Simulation summary

CdHgSSe(11$\bar{2}$0) slab (R3m, No. 160), 8.6 Å thick film | PBE | electron affinity χ: 4.64 eV
ScHO$_2$ (Cmc2$_1$, No. 36), two-dimensional structure, N = 2 layers | LDA | electron affinity χ: 1.32 eV
PbSn$_3$O$_8$(100) slab (Cmmm, No. 65), 10.2 Å thick film | PBEsol | electron affinity χ: 6.76 eV
wurtzite ZnS (P63mc), (11-20) surface, 7.7 Å film | PBE+D3 | electron affinity χ: 3.60 eV [expt.: ZnS (zincblende, F-43m): electron affinity = 3.9 eV]